First-principles data

compound  space group  functional  remark  highest phonon wavenumber at q = 0 (without LO–TO splitting) [cm^-1]
Al1 As2 In3 P2  C2  r²SCAN  without LO-TO splitting  408